Calculated properties

HSE06 predicts that Pa<sub>3</sub>LiO<sub>8</sub> in Pm-3m, cubic has an enthalpy of formation of -3.60 eV atom⁻¹. r²SCAN predicts that BaAg2Zn3 in P6/mmm has a r2SCAN square-wire resistivity ρ (w = 8 nm, T = 300 K) of 27.4 uOhm cm. r²SCAN predicts that dizirconium carbide (Zr<sub>2</sub>C) in R-3m, rhombohedral has a line resistivity at 8 nm linewidth and 300 K (square cross-section, r2SCAN with any spin-orbit coupling correction) of 34.4 uOhm cm, a Drude momentum relaxation time of electrons at 300 K in r2SCAN, with any spin-orbit coupling correction included of 12.4 fs, an electrical resistivity due to phonon scattering at 77 K in the Ziman approximation, using r2SCAN with any correction for spin-orbit interaction of 2.79 uOhm cm, a plasma frequency ω<sub>p</sub> (r²SCAN, with any spin-orbit correction) of 3.95 eV, a phonon-limited TCR at 300 K (r2SCAN, including any SOC correction) of 0.411 % per K and a resistivity anisotropy ρ<sub>max</sub>/ρ<sub>min</sub> of 2.14. r²SCAN predicts that LiGdCuTe4 in Pmm2 (remark: the magnetic order is undecided) has a maximum on-site magnetic moment of 7.05 Bohr magnetons, a J<sub>s</sub> of 0.00 T, an abs(P(E<sub>F</sub>)) of 0.00 % and a magnetic energy difference ΔE = E<sub>other</sub> − E<sub>FM</sub> (lowest-energy other order) of -7 meV per magnetic atom.